First-principles data

formula & space group & case & functional & result \\
\hline
Sc₂Cr₂CSi₂ & C2/m, No. 12 & neutral silicon antisite on the carbon site (Si_C), cell size N_atoms = 28 & DFT-r2SCAN & density of states within about 0.4 eV of the Fermi level 0.407 states/eV per atom \\
La-Y-Ni-Cu compound LaYNiCu & F-43m, No. 216 & (110) face, slab thickness = 7.3 Å & PET-OMat-S (machine-learned potential) & surface energy 0.80 J/m² \\
LaCu2SnSb & - & (110) film, about 9 Å thick ({100} on the underlying tetragonal axes), with Zn for the outermost Cu & optPBE-vdW & density of states within about 0.2 eV of the Fermi level 0.277 states/eV per atom \\
NaBaNb₂O₆ (sodium barium niobium oxide) & Cmmm, No. 65 & neutral native niobium interstitial (Nbᵢ), relative to the pure elements, supercell of 30 atoms & DFT-r2SCAN & defect formation energy 3.38 eV \\